| Formula | Space group | System | Theory | Remark | Change in the work of rigid separation from the pure host value, per oxygen atom [eV] | Critical stress σc for rigid cleavage, estimated at the r²SCAN peak-stress opening [GPa] | Relative change in peak traction compared with the pure crystal, estimated at the r2SCAN peak opening [%] |
|---|---|---|---|---|---|---|---|
| MoSi2 | I4/mmm | cleavage through a sheet of interstitial O in the (001) plane, C11b structure, 2.44 O per nm² or 1 per 4 primitive cells of the plane, neutral cell, cut between atomic planes 1.33 Å apart, with Si outermost on both sides | r2SCAN+rVV10 on r2SCAN geometries | not checked against measurements | -2.24 | 30.8 | -15.1 |